Formula  System  Method  Remark  Quadrupole coupling C_Q of ¹⁷O [MHz]  Field-gradient asymmetry η
InGaZnO4 in a low-density amorphous state at 5.53 g/cm³  O atom (neighbours Ga at 1.82 Å (which has 4 O), Ga at 1.89 Å (4 O), In at 2.18 Å (6 O); 2.99 Å from the defect) at an O vacancy holding one H (charge +1; as H on metal; the missing O was bonded to 1 Ga and 2 Zn; nearest metals Ga at 1.7 Å, Zn at 2.0 Å, Ga at 3.0 Å, Zn at 3.1 Å and Ga at 3.7 Å)  r2SCAN  such values missed their lab check; a learned potential made the glass  4.79  0.45